Computed values

With r2SCAN, we obtain for a random mixed crystal of V0.75Ta0.25B2 (P6/mmm) a mixing energy of 14.4 meV per atom, a symmetric Margules parameter W of 0.231 eV per shared site, a mass density of 7.13 g/cm^3 and a relative excess volume V^E/V_Vegard of 0.9 %.

With r2SCAN with HSE06 band edges, we obtain for O vacancy in Sr3CaHf4O12 (Pm) (site 1b at 0.07 0.5 0.51) (remark: further charges may be stable) a no. of unpaired e⁻ (charge +2) of 0.00, a no. of unpaired e⁻ (charge +1) of 1 and a no. of unpaired e⁻ (charge 0) of 0.00.

With r2SCAN+rVV10, we obtain for a random mixed crystal of Cu0.25Ag0.75AlTe2 (I-42d) an average first-neighbour Cu–Te interatomic distance of 2.59 Å and an average first-neighbour Ag–Te interatomic distance of 2.77 Å.

With r2SCAN with HSE06 band edges, we obtain for antisite As on the Al sublattice in quartz-type AlAsO4 (in the growth limit that most favours this defect) (remark: further charges may be stable) a ΔE_f(q = +2) with the Fermi energy at the VBM of -3.85 eV, a ΔE_f(q = +1) with the Fermi energy at the VBM of -1.31 eV and a ΔE_f(q = 0) with the Fermi energy at the VBM of 1.21 eV.

Calculations on a BaCuSb(0001) slab (P63/mmc) (terminated by a half-occupied layer of Ba over CuSb) with r2SCAN+rVV10 yield a directionally averaged tensile surface stress of 0.3 N/m.

Calculations on a MgHg2Te3(33-1) slab (Cc) (terminated by MgHg2Te3 over MgHg2Te3, from the bulk band edges) with r2SCAN+rVV10 yield an E_vac − E_CBM of 4.73 eV.

With r2SCAN with HSE06 band edges, we obtain for a Be self-interstitial in SrBe2N2 (I4/mcm) (in the growth limit that most favours this defect) (remark: further charges may be stable) a defect formation energy at mid-gap of 0.58 eV.

With r2SCAN, we obtain for a Ti3VC3(010) slab (Cmcm) (terminated by V over Ti2C3) a surface energy σ of 1.88 J/m².

With r2SCAN, we obtain for an YZrAs(101) slab (I4/mmm) (terminated by a half-occupied layer of Y over Zr) a vacuum work function of 3.21 eV.

Calculations on a Sm dopant on an Ag site in Ag10Si4O13 (P-1) (2i site, fractional coordinates 0.21, 0.17, 0.56, in equilibrium with the competing phases the host would decompose into) with r2SCAN with HSE06 band edges (remark: further charges may be stable) yield a ΔE_f(q = +2) with the Fermi energy at the VBM of -0.35 eV, a ΔE_f(q = +1) with the Fermi energy at the VBM of 1.07 eV and a ΔE_f(q = 0) with the Fermi energy at the VBM of 2.65 eV.

With r2SCAN, we obtain for an ordered Cd0.75Zn0.25O(100) slab (Pmn21) (terminated by CdZnO2 over O, from the bulk band edges) an ionization potential of 6.17 eV.

Calculations on a random mixed crystal of V3Ge0.25Al0.75 (Pm-3n) with r2SCAN yield a mixing energy of 2.8 meV per atom, a symmetric Margules parameter W of 0.060 eV per shared site, a spin magnetisation per atom of 0.01 μ_B/atom, a mass density of 5.73 g/cm^3 and a relative excess volume V^E/V_Vegard of -0.9 %.

With r2SCAN, we obtain for a neutral Sr monovacancy in Sr2FeCrAsO3 (P4/nmm) (Wyckoff position 2c at (0.25, 0.25, 0.2), Sr-rich limit) a ΔE_f without atomic relaxation of 5.31 eV and a change in total magnetization of 0.1 μ_B.

With HSE06, we obtain for a DyAl3Cl12(10-12) slab (P3112) (terminated by Cl over 2 Cl, from the bulk band edges) (remark: 4f levels left out) an E_vac − E_CBM of 3.32 eV.

Calculations on Al on Ti's site in Pb5ZrTi4O15 (Cmm2) (site 4e at 0 0.1 0.45) with r2SCAN with HSE06 band edges yield a ZPL of the conduction-band-to-defect transition (initial charge state 0) of 3.01 eV, a relaxation energy for electron capture in charge state 0 of 0.83 eV, an average phonon energy for electron capture in charge state 0 of 47 meV, a lower bound on the Huang–Rhys factor S for electron capture in charge state 0 of 17.5, a classical barrier for nonradiative electron capture in the 0 charge state of 1.43 eV and a vertical emission energy for radiative electron capture by the 0 state of 2.18 eV.

With HSE06, we obtain for an AlCr3VS8(12-32) slab (R3m) (terminated by S over CrS (out of Cr2S3), VS2 (out of CrVS4) and Al, from the bulk band edges) an ionization potential of 6.66 eV.

Calculations on a Sr2FeMoO6(111) slab (Fm-3m) (terminated by SrO3 over Mo) with r2SCAN yield a vacuum work function of 3.64 eV.

With r2SCAN with HSE06 band edges, we obtain for Pr on Sr's site in Sr2InTaO6 (P21/c) a ZPL energy for hole capture by the 0 charge state of 5.08 eV, a reorganization energy for hole capture by the q = 0 defect of 1.00 eV, an average phonon energy ⟨ħω⟩ for hole trapping at a defect of charge 0 of 76 meV, a lower bound on the electron–phonon coupling strength (Huang–Rhys S) for hole capture at defect charge 0 of 13.2, a classical hole capture barrier (q = 0) of 4.18 eV and an emission peak energy for radiative hole capture in charge state 0 of 4.08 eV.

Calculations on a F dopant on an O site in PbB4O7 (Pmn21) (2a site at x = 0, y = 0.76, z = 0.39, growth conditions giving the lowest defect formation energy) with r2SCAN with HSE06 band edges (remark: further charges may be stable) yield a defect formation energy at mid-gap of 0.74 eV.

With r2SCAN with HSE06 band edges, we obtain for antisite Bi on the Sn sublattice in Bi12SnO20 (I23) (in the growth limit that most favours this defect) a ΔE_f(q = -1) with the Fermi energy at the VBM of 2.04 eV.

Calculations on the (100) surface of IrO2 (P42/mnm) (ending in O over Ir) with r2SCAN yield an O surface-atom displacement along the outward normal, referenced to the slab center of 0.06 Å.

Calculations on As migration by the vacancy mechanism in Si (diamond-cubic, on Si's site, paired with a vacancy of Si, charge -1, unpaired electrons: 2) with HSE06 (remark: If the spin changes on the way, to 0 unpaired electrons, the barrier in r2SCAN could be as low as 1.15 eV; If the spin changes on the way, to 0 unpaired electrons, the barrier in HSE06 could be as low as 1.19 eV; this method missed its lab check) yield a ΔE_m for three-dimensional migration of 1.42 eV.

With r2SCAN, we obtain for the (112) surface of Ba2AgF8 (Immm) (ending in F over Ba, from the bulk band edges) an ionization potential of 7.71 eV.

With r2SCAN with HSE06 band edges, we obtain for antisite Ca on the Ge sublattice in CaGeO3 perovskite (Pnma) (remark: further charges may be stable) a ZPL of the conduction-band-to-defect transition (initial charge state -1) of 2.37 eV, a relaxation energy for electron capture in charge state -1 of 1.47 eV, an average phonon energy for electron capture in charge state -1 of 64 meV, a lower bound on the Huang–Rhys factor S for electron capture in charge state -1 of 23.1, a classical barrier for nonradiative electron capture in the -1 charge state of 0.14 eV and a vertical emission energy for radiative electron capture by the -1 state of 0.90 eV.